First-principles data

Within rSCAN, the (010) surface of CsCu₂O₄Rb in Amm2, No. 38 (film thickness 7.6 Å) (remark: doubtful: it includes the strain energy of another functional's geometry) is found to have a surface formation energy of 0.24 J m⁻². The (010) surface of ordered In₀.₄Ga₀.₆P in Cm, No. 8 (film thickness 6.0 Å) was studied in r2SCAN meta-GGA (remark: doubtful: it includes the strain energy of another functional's geometry), where its surface formation energy equals 0.85 J m⁻². A Ga_Al (q = 0) center in AlAs₂Ga₃N₂ in Cmm2, No. 35 (32-site supercell) was studied in DFT (PBEsol), where its mean outward relaxation of the nearest neighbours around the defect equals 0.041 Å and its largest displacement of a host atom equals 0.051 Å. The (110) surface of LiMgPtSn in F4̄3m, No. 216 (film thickness 9.1 Å) was studied in SevenNet-l3i5 (machine-learned potential), where its surface formation energy equals 0.62 J m⁻².